At the DFT (PBEsol) level, ScGdO2 (R-3m) (at 4 gigapascals) (remark: without LO-TO splitting) shows a highest zone-center phonon frequency of 641 cm⁻¹.
At the hybrid DFT (HSE06) level, LaBaS2F (P4/nmm) ((100) in-plane biaxial strain of +1%, no out-of-plane cell relaxation) (remark: without LO-TO splitting) shows a highest zone-center phonon frequency of 370 cm⁻¹.
According to DFT (r2SCAN), RuMoGe (P-6m2) (remark: without LO-TO splitting) has a highest zone-center phonon frequency of 288 cm⁻¹.
According to DFT (PBEsol), strontium tellurate (R-3m) (remark: without LO-TO splitting) has a highest zone-center phonon frequency of 691 cm⁻¹.
At the DFT (r2SCAN) level, InRuSc2 (P4/mmm) (at 1 gigapascals) (remark: doubtful; without LO-TO splitting) shows a highest zone-center phonon frequency of 298 cm⁻¹.
At the DFT (r2SCAN) level, InAl4Sb5 (I-4m2) (-1.6% biaxial strain in the (001) plane) (remark: without LO-TO splitting) shows a highest zone-center phonon frequency of 344 cm⁻¹.
At the SevenNet-l3i5 (machine-learned potential) level, WScB2 (Amm2) (remark: without LO-TO splitting) shows a highest zone-center phonon frequency of 767 cm⁻¹.
At the DFT (r2SCAN) level, MnPt3Fe2 (C2/m) (remark: not the ground state; without LO-TO splitting) shows a highest zone-center phonon frequency of 237 cm⁻¹.
At the DFT (PBEsol) level, TaNbW4Mo2 (P-4m2) (remark: without LO-TO splitting) shows a highest zone-center phonon frequency of 253 cm⁻¹.
According to DFT (PBEsol), InHCl (I4/mmm) (at 6 gigapascals) (remark: doubtful: two programs disagree under PBEsol; without LO-TO splitting) has a highest zone-center phonon frequency of 3999 cm⁻¹.
At the DFT (r2SCAN) level, PdSe2F (C2221) (+2% strain applied along the [100] axis) (remark: without LO-TO splitting) shows a highest zone-center phonon frequency of 319 cm⁻¹.
At the rVV10 level, SnCuS3 (R-3) (-0.75% strain applied along the [0001] axis) (remark: without LO-TO splitting) shows a highest zone-center phonon frequency of 321 cm⁻¹.